First-principles data

- forsterite (Mg$_2$SiO$_4$): r2SCAN+U, scaled to measurement r²SCAN+U emission energy E$_{em}$ of Mn²⁺ 1.92 eV
- PbSb2O6-type CaSb2O6 (P-31m): r2SCAN+U, scaled to measurement r²SCAN+U emission energy E$_{em}$ of Mn²⁺ 2.48 eV